HSE03 predicts that AlBiLaO6Ru (space group R3) (remark: doubtful: the run may have ended in a false, metastable or unconverged electronic or spin state) has a largest local spin magnetic moment μ_spin of 0.768 Bohr magnetons.
DD-r²SCANH predicts that Ca2GeTe3 (space group P-3m1) has a theoretical band gap of 2.27 eV.
GGA-PBEsol predicts that AlMo2Rh (space group Pmmm) has a crystallographic density D_x of 9.197 g/cm3, a mean NN distance of 2.526 angstrom, a unit-cell parameter a of 2.723 angstrom, a unit-cell parameter b of 4.186 angstrom, a c of 5.096 angstrom and an average distance from the Al site to its 12 nearest neighbors of 2.741 angstrom.
r²SCAN+D3(BJ) gives CdHg2S5Zn2 (space group R3m) an electron effective mass of 0.11 mₑ.
r²SCAN+D3(BJ) predicts that HfTiS4 (space group P-3m1) (+2.4% biaxial strain in the (0001) plane) has a strain energy of 12.26 meV/atom and a mean in-plane stress (negative in compression) of 3.982 GPa.
SevenNet-l3i5 (machine-learned potential) predicts that Ge4Se4SnTe (space group R3m) (-1.5% (0001) biaxial strain) has a volume of 25.6 Å^3/atom.
PET-OMat-S (machine-learned potential) gives BaMoSe4 (space group I41/a) (remark: without LO-TO splitting) a top zone-centre optical mode of 345 1/cm.
DFT-LDA predicts that NbRu2Ti (space group Fm-3m) has a volume of 14.5 Å^3/atom.